When the gas-phase reaction P(NEtMe)3 → PH(NEtMe)2 + MeN=CHMe is calculated with transition-state theory on r2SCAN-D4//PBE0-D3(BJ) (remark: not checked against measurements), the log10 of the high-pressure-limit rate constant in s⁻¹ at 200 °C is -13.6, the log10 of the high-pressure-limit rate constant in s⁻¹ at 300 °C is -8.8 and the log10 of the high-pressure-limit rate constant in s⁻¹ at 400 °C is -5.5.

When the gas-phase reaction W(OtBu)6 → W(OH)(OtBu)5 + Me2C=CH2 is calculated with transition-state theory on PBE0-D3(BJ)//ωB97M-V (remark: not checked against measurements), the log10 of the high-pressure-limit rate constant in s⁻¹ at 200 °C is -7.7, the log10 of the high-pressure-limit rate constant in s⁻¹ at 300 °C is -4.0 and the log10 of the high-pressure-limit rate constant in s⁻¹ at 400 °C is -1.4.

We ran transition-state theory on ωB97M(2)//PBE0-D3(BJ) on the gas-phase reaction Ga(tBu)3 → GaH(tBu)2 + Me2C=CH2 (remark: not checked against measurements) and found that its log10 of the high-pressure-limit rate constant in s⁻¹ at 200 °C is -3.0, its log10 of the high-pressure-limit rate constant in s⁻¹ at 300 °C is -0.1 and its log10 of the high-pressure-limit rate constant in s⁻¹ at 400 °C is 2.0.

We ran transition-state theory on ωB97M-V//PBE0-D3(BJ) on the gas-phase reaction Hf(iPr)(NMe2)3 → HfH(NMe2)3 + propene (remark: not checked against measurements) and found that its log10 of the high-pressure-limit rate constant in s⁻¹ at 200 °C is -2.7, its log10 of the high-pressure-limit rate constant in s⁻¹ at 300 °C is 0.0 and its log10 of the high-pressure-limit rate constant in s⁻¹ at 400 °C is 1.9.

We ran transition-state theory on ωB97M(2)//PBE0-D3(BJ) on the gas-phase reaction AlHMe2 → AlMe + CH4 (remark: not checked against measurements) and found that its log10 of the high-pressure-limit rate constant in s⁻¹ at 200 °C is -22.2, its log10 of the high-pressure-limit rate constant in s⁻¹ at 300 °C is -15.9 and its log10 of the high-pressure-limit rate constant in s⁻¹ at 400 °C is -11.5.

When the gas-phase reaction PH2(CF3) → PH + CHF3 is calculated with transition-state theory on ωB97M(2)//ωB97M-V (remark: not checked against measurements; the program warned about an electronic state; the products need a change of spin), the log10 of the high-pressure-limit rate constant in s⁻¹ at 200 °C is -20.5, the log10 of the high-pressure-limit rate constant in s⁻¹ at 300 °C is -14.5 and the log10 of the high-pressure-limit rate constant in s⁻¹ at 400 °C is -10.4.

We ran transition-state theory on ωB97M(2)//PBE0-D3(BJ) on the gas-phase reaction BiH2(OEt) → BiH3 + MeCHO (remark: not checked against measurements) and found that its log10 of the high-pressure-limit rate constant in s⁻¹ at 200 °C is -9.7, its log10 of the high-pressure-limit rate constant in s⁻¹ at 300 °C is -5.7 and its log10 of the high-pressure-limit rate constant in s⁻¹ at 400 °C is -2.8.

When the gas-phase reaction AlMe2(NEt2) → AlHMe2 + EtN=CHMe is calculated with transition-state theory on PBE0-D3(BJ) (remark: not checked against measurements; the saddle lies below the separated products), the log10 of the high-pressure-limit rate constant in s⁻¹ at 200 °C is -2.2, the log10 of the high-pressure-limit rate constant in s⁻¹ at 300 °C is 0.5 and the log10 of the high-pressure-limit rate constant in s⁻¹ at 400 °C is 2.5.

When the gas-phase reaction ZnH(NEtMe) → ZnH(NHMe) + C2H4 is calculated with transition-state theory on PBE0-D3(BJ) (remark: not checked against measurements), the log10 of the high-pressure-limit rate constant in s⁻¹ at 200 °C is -15.8, the log10 of the high-pressure-limit rate constant in s⁻¹ at 300 °C is -10.6 and the log10 of the high-pressure-limit rate constant in s⁻¹ at 400 °C is -7.0.

We ran transition-state theory on ωB97M(2)//PBE0-D3(BJ) on the gas-phase reaction TeH(iBu) → Te + isobutane (remark: not checked against measurements; the products need a change of spin) and found that its log10 of the high-pressure-limit rate constant in s⁻¹ at 200 °C is -4.8, its log10 of the high-pressure-limit rate constant in s⁻¹ at 300 °C is -1.7 and its log10 of the high-pressure-limit rate constant in s⁻¹ at 400 °C is 0.5.

When the gas-phase reaction Al(nPr)3 → AlH(nPr)2 + propene is calculated with transition-state theory on ωB97M(2)//PBE0-D3(BJ) (remark: not checked against measurements), the log10 of the high-pressure-limit rate constant in s⁻¹ at 200 °C is -0.2, the log10 of the high-pressure-limit rate constant in s⁻¹ at 300 °C is 2.2 and the log10 of the high-pressure-limit rate constant in s⁻¹ at 400 °C is 3.9.

We ran transition-state theory on PBE0-D3(BJ)//ωB97M-V on the gas-phase reaction BH2(nPr) → BH3 + propene (remark: not checked against measurements; the saddle lies below the separated products) and found that its log10 of the high-pressure-limit rate constant in s⁻¹ at 200 °C is 1.4, its log10 of the high-pressure-limit rate constant in s⁻¹ at 300 °C is 4.2 and its log10 of the high-pressure-limit rate constant in s⁻¹ at 400 °C is 6.1.